DFT results

Compound & System & Method & Remark & Lowest segregation energy relative to the same kind of site in bulk NiAl (negative if bound) [eV] \\
\hline
Ti substituting for Ni at the Σ7 (321)[-111] symmetric tilt grain boundary in CsCl-type NiAl & 1.09 solute atoms per nm² & DFT-PBEsol & not checked against measurements & -1.13 \\